Simulation summary

* melt-quenched amorphous InGaZnO4 (quench rate 3 K/ps), Ga atom (with a share of the trapped electrons; neighbours O at 1.87, 1.87 and 1.92 Å; nearest metal In at 2.61 Å; 1.47 Å from the defect) at an O vacancy (charge 0; the missing O was bonded to 1 In, 1 Ga and 1 Zn; nearest metals Ga at 1.5 Å, Zn at 1.8 Å, In at 1.8 Å, In at 3.4 Å and Zn at 3.4 Å): r2SCAN meta-GGA (remark: such values missed their lab check; a learned potential made the glass) quadrupole coupling C_Q of ⁷¹Ga -20.3 MHz, field-gradient asymmetry η 0.18